{"formula": "splitting of surface-bound CH3OH into surface-bound CH3O and one H adatom on Ru(10-15) with C6H5C2H5 preadsorbed at an areal density of 1.8 nm⁻²", "case": "1.69 nm² cell, PhEt: ethylbenzene", "xc": "harmonic transition-state theory on optB88-vdW//rev-vdW-DF2", "remark": "the same calculation in rev-vdW-DF2 missed its lab check on clean surfaces' barriers", "log10 of the forward rate constant in s⁻¹ (200 °C)": 10.1, "log10 of the forward rate constant in s⁻¹ (300 °C)": 10.5, "log10 of the forward rate constant in s⁻¹ (400 °C)": 10.8, "log10 of the backward rate constant in s⁻¹ (300 °C, per site at unit coverages)": 0.4}
{"formula": "surface reaction SiH3Cl(a) → SiH3(a) + Cl(a) on the Si termination of NiSi2(111) in the presence of 15.6 preadsorbed Si atoms per nm²", "case": "A = 1.15 nm²", "xc": "RPBE//rev-vdW-DF2", "energy of the transition state relative to the gas-phase reactant [eV]": 1.10, "energy of the transition state less that on the clean surface, both relative to the gas [eV]": 0.19}
{"formula": "amorphous In-Ga-O with In:Ga = 1:1", "case": "O atom (bonded to 2 In and 1 Ga at 1.85 to 2.10 Å), sample 7, generated by quenching, no defect introduced", "xc": "r2SCAN", "remark": "such values missed their lab check; a learned potential made the glass", "quadrupole coupling C_Q of ¹⁷O [MHz]": 4.06, "field-gradient asymmetry η": 0.20}
{"formula": "α-cristobalite SiO2(101) slab bearing 4.9 single silanols (≡Si-OH) per square nanometer of surface", "case": "band of the rock of CH3 bonded to Hf (mixed with the motion of the slab's own bonds; 3 modes per cell) at the reacting site after the step O-H* + Hf(MeCp)2Me(OMe) → O-Hf(MeCp)Me(OMe)* + MeCpH, simulation cell of 1.6 nm²", "xc": "r2SCAN+rVV10", "remark": "not checked against measurements; the product may have lower forms; less sure, as it couples to atoms that were held", "infrared intensity (per cell, field normal to the surface) [km/mol]": 9.4}
{"formula": "cyclo[CH2CH2CH2CH2CH2CH2]* splitting into cyclo[CH2CH2CH2CH2CH2CH]* and H* on Si-terminated C49-TiSi2 (021) (lattice axes a < c < b)", "xc": "harmonic transition-state theory on RPBE//rev-vdW-DF2", "remark": "the reactant is unbound in this method, so this means little", "log10 of the forward rate constant in s⁻¹ (200 °C)": -4.9, "log10 of the forward rate constant in s⁻¹ (300 °C)": -1.8, "log10 of the forward rate constant in s⁻¹ (400 °C)": 0.3}
{"formula": "fluorinated (111) surface of cubic bixbyite In2O3, 3.4 F atoms/nm²", "case": "ligand transfer F* + HBr → Br* + HF, which hands Br to a top In atom (originally bonded to 3 O and 3 F), cell area 1.78 nm²", "xc": "HSE06-D3(BJ)//r2SCAN+rVV10", "remark": "not checked against measurements", "reaction energy (from the separated reactants to the separated products) [eV]": -0.82, "reaction energy (from the separated reactants to the adsorbed products, before desorption) [eV]": -1.35, "desorption energy of the gaseous product [eV]": 0.53}
{"formula": "gas-phase dissociative ionization e⁻ + ZnCl2(SMe2) → ZnCl(SMe2)⁺ + Cl + 2 e⁻", "xc": "CCSD(T)//ωB97X-D3(BJ)", "remark": "not checked against measurements", "thermochemical threshold energy at 0 K [eV]": 10.56}
{"formula": "cleavage of CH3CH2I* into C2H5* and I* on the (111) face of rhodium predosed with 2.5 Me-amd per square nanometre", "case": "1.57 nm² cell, Me-amd: N,N'-dimethylacetamidinate", "xc": "harmonic transition-state theory on RPBE//rev-vdW-DF2", "remark": "any barrier to entering the layer is left out", "log10 of the reaction probability per collision from the gas (300 °C, if the layer doesn't block it)": -15.5}
{"formula": "diamond cubic Si", "sg": "Fd-3m", "case": "interstitial Rh, charge +1, spin 1, about Td symmetry", "xc": "DD-PBE0 on HSE06 geometries", "net spin on all the Rh atoms [electrons]": 0.67, "net spin on all the Si atoms [electrons]": 1.33}
{"formula": "TiAlN2", "sg": "I41/amd, No. 141", "case": "gallium diffusing by the vacancy mechanism, alloy with ordered site occupancy, diffusing atom at a N lattice site, forming a pair with a missing N atom", "xc": "RPBE on r2SCAN geometries", "remark": "not checked against measurements; activation energies built on it missed their lab check", "migration barrier (in all three dimensions) [eV]": 3.37, "top of the highest hop in which the guest moves (above the lowest guest-vacancy pair) [eV]": 0.84}
{"formula": "disilicon dinitride oxide (Si2N2O)", "sg": "Cmc21, No. 36", "case": "aluminum-for-silicon substitution next to an aluminum-for-silicon substitution (AlSi–AlSi), charge +1, spin 3/2, about C1 symmetry, nucleus: N with 1 Si at 1.74 Å and 2 Al at 1.86 to 1.88 Å, with the most spin", "xc": "PBEsol on HSE06 geometries", "remark": "not a gapped ground state in this method", "isotropic ¹⁴N hyperfine coupling a [MHz]": 5.30, "axial ¹⁴N hyperfine coupling b (A∥ = a + 2b) [MHz]": 9.63, "quadrupole coupling eQVzz/h of ¹⁴N [MHz]": 3.91, "net spin on the atom (in its Voronoi cell) [electrons]": 0.692}
{"formula": "amorphous Ga-Zn oxide (Ga:Zn = 5:1)", "case": "Ga atom (bonded to 5 O; 3.49 Å from the defect) at an O vacancy holding two H (charge 0; as two H on metals; the missing O was bonded to 3 Ga; nearest metals Ga at 1.7 Å, Ga at 1.9 Å, Ga at 2.3 Å, Ga at 3.3 Å and Ga at 3.4 Å)", "xc": "LAK on r2SCAN geometries", "remark": "such values missed their lab check; a learned potential made the glass", "quadrupole coupling C_Q of ⁷¹Ga [MHz]": 9.9}
{"formula": "anatase polymorph of TiO2 doped substitutionally with 1 La (for Ti) and interstitially with 1 Li per 8 formula units", "case": "most stable configuration found, fully relaxed cell, P1 symmetry, ideal anatase axes with a ≤ b", "xc": "LDA", "remark": "the same calculation in r2SCAN+rVV10 missed its lab check; the cell is polar, so this may be a frozen ferroelectric's response", "soft-mode share of the ionic permittivity along b": 0.21, "soft-mode share of the ionic permittivity along c": 0.13}
{"formula": "In at the Σ5 (310)[001] symmetric tilt grain boundary in fcc Ir", "case": "one solute atom per 0.94 nm²", "xc": "RPBE", "remark": "the same calculation in r2SCAN missed its lab check", "segregation energy from a substitutional site in bulk Ir (negative if bound) (most stable site) [eV]": -1.17}
{"formula": "B-tantalum pentoxide", "case": "platinum-for-tantalum substitution (PtTa)", "xc": "DD-RSH-CAM", "distance from the Pt atom to its nearest neighbour, O (charge -4) [Å]": 1.95, "displacement of the Pt atom from the lattice site (charge -4) [Å]": 1.01, "distance from the Pt atom to its nearest neighbour, O (charge -5) [Å]": 1.94, "displacement of the Pt atom from the lattice site (charge -5) [Å]": 1.20}
{"formula": "pristine (010) surface of β-Ga2O3", "case": "ordered monolayer of the thiol C4H10S (R-SH → RS* + H*, R = butyl, H* on a surface anion), 4.37 molecules/nm², 3 per cell", "xc": "rev-vdW-DF2", "remark": "this kind of calculation missed its lab check; such tilts were far too large", "mean tilt of the tails from the surface normal [degrees]": 35.7}
{"formula": "the gas-phase protolysis TiCl4 + CH3SH → Ti(CH3S)Cl3 + HCl", "xc": "ωB97X-D3(BJ)", "reaction entropy at 298 K and 1 bar [J/(mol K)]": 2.5, "zero-point contribution to the reaction enthalpy [kJ/mol]": -4.8}
{"formula": "clean Au(111)", "case": "ordered monolayer of the sulfonic acid C4H10O3S (R-SO3H → RSO3* + ½ H2, R = butyl), 3.92 molecules/nm², 2 per cell", "xc": "optB88-vdW on rev-vdW-DF2 geometries", "remark": "this kind of calculation missed its lab check; such changes were mostly too negative; noisy by about 0.05 eV; without the herringbone reconstruction", "change in work function on coating [eV]": -0.25}
{"formula": "gas-phase ligand exchange Pt(MeCp)(CH3)3 + GeH4 → PtH(MeCp)(CH3)2 + GeH3CH3", "xc": "ωB97X-D3(BJ)", "Pt-H distance (new bond in the first product) [Å]": 1.54, "Pt-H Mayer bond order (new bond in the first product)": 0.87, "Hirshfeld charge on the Pt in the first product [e]": 0.41, "Ge-C distance (new bond in the second product) [Å]": 1.95, "Ge-C Mayer bond order (new bond in the second product)": 1.06, "Hirshfeld charge on the Ge in the second product [e]": 0.28}
{"formula": "germanium (Ge)", "sg": "Fd-3m, No. 227", "case": "(111) cleavage through a layer of substitutional Sn on Ge sites, Γ_Sn = 1.79 nm⁻² (1 per 4 primitive 2D cells), cell charge q = 0, cleaved between atomic planes spaced by 2.46 Å", "xc": "r2SCAN", "rigid separation energy (at a rigid opening of 2.2 Å) [J/m²]": 2.261, "rigid separation energy (rigidly separated, far apart) [J/m²]": 2.387}
{"formula": "h-boron nitride", "case": "carbon-for-boron substitution (CB), at the measured lattice, charge -1, atom: B with 3 N at 1.43 to 1.46 Å, 2.5 Å from the defect", "xc": "r2SCAN ΔSCF", "remark": "such values missed their lab check, which had only other elements", "core-level B 1s binding-energy shift (relative to the perfect crystal) [eV]": -1.78, "initial-state part of the B 1s shift (relative to the perfect crystal) [eV]": -1.12, "final-state (screening) part of the B 1s shift (relative to the perfect crystal) [eV]": -0.66}
{"formula": "Si dangling bond (backed by three Si) with added Br near the interface of SiO2 on Si0.75Ge0.25(001) strained to Si", "case": "in the Si0.75Ge0.25, 0.8 Å away from interface 2", "xc": "r2SCAN", "remark": "one site in one model; the site was built around H, so may be tight; a lower structure may be missing; not checked against measurements", "binding energy (positive if bound) relative to a free Br atom (charge 0 before and after) [eV]": 2.57, "binding energy (positive if bound) relative to a free Br atom (Fermi level at the VBM of Si0.75Ge0.25) [eV]": 2.57, "binding energy (positive if bound) relative to a free Br atom (Fermi level at mid-gap of Si0.75Ge0.25) [eV]": 2.57, "binding energy (positive if bound) relative to a free Br atom (Fermi level at the CBM of Si0.75Ge0.25) [eV]": 2.44}
{"formula": "beta-silicon nitride", "case": "aluminum-for-silicon substitution next to an aluminum-for-silicon substitution (AlSi–AlSi), charge -1, spin 1/2, about Cs symmetry, nucleus: Al with 4 N at 1.81 to 1.87 Å, part of the defect, 1.87 Å from the atom with the most spin, mean of 2 alike", "xc": "DD-PBE0 on HSE06 geometries", "remark": "the isotropic part lacks core polarization", "isotropic ²⁷Al hyperfine coupling a [MHz]": -23.5, "axial ²⁷Al hyperfine coupling b (A∥ = a + 2b) [MHz]": 0.50}
{"formula": "F-terminated amorphous Al2O3 (7.2 F nm⁻²)", "case": "surface Al atom (bonded to F and 4 O, and to Cl of the adsorbate; 1.9 Å below the adsorbate-free surface's top heavy atom) beside intact adsorbed Cl2, coverage = 0.90/nm2", "xc": "r2SCAN on r2SCAN+rVV10 geometries", "remark": "one small patch, and a learned potential made the glass; the surface is metastable, as it has a lower form", "Bader charge of Al (ground state) [e]": 2.52, "Bader charge of Al (with the core hole, counting its charge) [e]": 2.92}
{"formula": "C diffusion along the coherent interface of Rh(111) with Ru(0001)", "case": "1:1 lattice match, 0° rotation, strains of -0.6% and -0.6% in Ru", "xc": "RPBE", "remark": "the same calculation in r2SCAN missed its lab check; an idealized interface", "energy of the substitutional C above the most stable state of C there [eV]": 1.30, "energy of the interstitial C above the most stable state of C there [eV]": 0.00}
{"formula": "aqueous conversion of [InI2(H2O)4]⁺ (distorted octahedral, singlet) to [InI2(H2O)3]⁺ (trigonal bipyramidal, singlet)", "case": "balanced with H2O(l)", "xc": "PBE0-D3(BJ)/SMD//B3LYP-D4 with no outer waters", "remark": "not checked against measurements", "standard Gibbs energy change at 25 °C [kJ/mol]": 6.1}
{"formula": "hexagonal lanthanum oxide", "case": "zirconium-for-lanthanum substitution next to an oxygen self-interstitial (Zr_La–O_i), charge +2, spin 1/2, about C1 symmetry, nucleus: O with 1 O at 1.33 Å, 1 Zr at 2.33 Å and 3 La at 2.57 to 2.97 Å, part of the defect and with the most spin", "xc": "HSE06", "principal ¹⁷O hyperfine value (smallest in size) [MHz]": 39.0, "principal ¹⁷O hyperfine value (middle in size) [MHz]": 41.5, "principal ¹⁷O hyperfine value (largest in size) [MHz]": -222, "core-polarization part of the isotropic ¹⁷O hyperfine coupling [MHz]": 73.2}
{"formula": "orthorhombic strontium bismuth tantalate", "sg": "Cmc21, No. 36", "case": "aluminum-for-tantalum substitution (AlTa)", "xc": "HSE06", "remark": "this charge state isn't settled", "distance from the Al atom to its nearest neighbour, O (charge -2) [Å]": 1.89, "displacement of the Al atom from the lattice site (charge -2) [Å]": 0.07}
{"formula": "amorphous 2:3:1 indium-gallium-zinc oxide", "case": "O atom (bonded to 2 In and 1 Zn; 3.81 Å from the defect) at interstitial H (charge -1; as H on metal; nearest metals In at 2.0 Å, In at 2.0 Å, Ga at 2.6 Å, Zn at 3.2 Å and In at 3.3 Å)", "xc": "r2SCAN", "remark": "such values missed their lab check; a learned potential made the glass; usually not the lowest form at this charge", "quadrupole coupling C_Q of ¹⁷O [MHz]": 5.82, "field-gradient asymmetry η": 0.41}
{"formula": "amorphous 3:2:1 indium-gallium-zinc oxide", "case": "H atom (neighbours In at 1.84 Å (which has 4 O), In at 1.95 Å (5 O); nearest O at 2.53 and 2.68 Å) at an O vacancy holding one H (charge -1; as H on metal; the missing O was bonded to 4 In; nearest metals In at 1.9 Å, In at 2.1 Å, In at 2.4 Å, In at 2.9 Å and Ga at 3.5 Å)", "xc": "LAK on r2SCAN geometries", "remark": "such values missed their lab check, which had only other elements; a learned potential made the glass; it may ionize in a larger cell; metals trap two of the electrons, and in HSE06 such forms are almost never as stable as charge +1", "quadrupole coupling C_Q of ²H [MHz]": 0.059, "field-gradient asymmetry η": 0.20}
{"formula": "zinc-blende ZnS", "sg": "F-43m", "case": "B on Zn's site, in the growth that favours it most, with chemical potentials relative to the elements of -0.24 eV for B and -1.25 eV for Zn", "xc": "r2SCAN with HSE06 band edges", "remark": "not checked against measurements", "formation energy with Fermi level at valence band top (charge +1) [eV]": -0.35, "formation energy with Fermi level at valence band top (charge -1) [eV]": 5.83, "formation energy with Fermi level at valence band top (charge -2) [eV]": 10.14, "formation energy with Fermi level in mid gap [eV]": 1.33}
{"formula": "ZrSSe(S-Zr-Se)/HfSe2 in AbC AbC stacking, ZrSSe on top and its atoms listed from the bottom", "case": "stacking sequence read from the bottom up, capital letters denote anions, lattice-matched by strain", "xc": "LDA", "remark": "not checked against measurements; rough, as the gap is nearly or fully closed", "interlayer spacing between the facing atomic planes [Å]": 2.817, "electrostatic potential step (vacuum above minus below) [mV]": -84.7, "interlayer shear mode of rigid layers [cm-1]": 18.2, "interlayer breathing mode of rigid layers [cm-1]": 36.4}